Calculated properties

HfNi<sub>2</sub>Ga contact to Ga<sub>2</sub>AsSb (001) by r2SCAN with HSE06 band edges (remark: this method failed its lab check) -> φ<sub>Bn</sub> 0.18 eV, φ<sub>Bp</sub> 0.23 eV
Zr on AlN(0001) by r2SCAN -> interface energy 0.13 J m-2